DFT results

We ran optB88-vdW//r²SCAN+rVV10 on tricarbonyl(cycloheptatriene)molybdenum adsorbed on a full inhibitor layer of acetic acid (bound by AcOH → C2H3O2* + ½ H2; 5.6 per nm²), less one molecule per cell, on bare TiN(100) surface (lateral cell area: 1.78 nm²) (remark: not checked against measurements) and found that its molecular adsorption energy (negative if bound) is -1.25 eV.
When PH3 adsorbed on amorphous Al<sub>2</sub>O<sub>3</sub> with 7.2 OH per 100 Å² of surface (lateral cell area: 1.11 nm²) is calculated with r²SCAN+rVV10 (remark: not checked against measurements; includes a surface proton's move; one patch of a glass that a learned potential made; the slab has a lower form), the molecular adsorption energy (negative if bound) is -0.50 eV.
We ran optB88-vdW//r²SCAN+rVV10 on Mo(CO)6 adsorbed on a full inhibitor layer of trimethoxy(propyl)silane (bound by Si(nPr)(OMe)3 → SiC5H13O2* + CH2O* + ½ H2; 2.0 per nm²), less one molecule per cell, on bare W(110) (1.48 nm² cell) (remark: not checked against measurements; the reference layer relaxed to a lower form) and found that its molecular adsorption energy (negative if bound) is -0.90 eV.
We ran r²SCAN+rVV10 on aniline adsorbed on methylated a-SiO<sub>2</sub> (SiOCH model) with 2.8 Si-CH<sub>3</sub> and 1.4 OH per nm² (lateral cell area: 1.45 nm²) (remark: not checked against measurements; one patch of a glass that a learned potential made; the slab may have a lower form) and found that its molecular adsorption energy (negative if bound) is -0.93 eV.
We ran rev-vdW-DF2//r²SCAN+rVV10 on (dimethylamino)dimethyl(3,3,3-trifluoropropyl)silane adsorbed on clean (0001) facet of Ru (lateral cell area: 1.01 nm²) (remark: this method missed its lab check on desorption) and found that its molecular adsorption energy (negative if bound) is -1.23 eV.
We ran rev-vdW-DF2//r²SCAN+rVV10 on 1,2-ethanedithiol adsorbed on a-Si<sub>3</sub>N<sub>4</sub> surface bearing 4.3 NH<sub>2</sub> groups and 4.3 NH groups per nm² (lateral cell area: 1.16 nm²) (remark: not checked against measurements; one patch of a glass that a learned potential made; the slab has a lower form) and found that its molecular adsorption energy (negative if bound) is -0.74 eV.
We ran rev-vdW-DF2//r²SCAN+rVV10 on HfCl4 adsorbed on a full inhibitor layer of pyridine (bound by pyridine → C5H4N* + ½ H2; 4.6 per nm²), less one molecule per cell, on bare Mo(110) (1.54 nm² cell) (remark: not checked against measurements; the inhibitors move aside, over an unknown barrier) and found that its molecular adsorption energy (negative if bound) is -1.19 eV.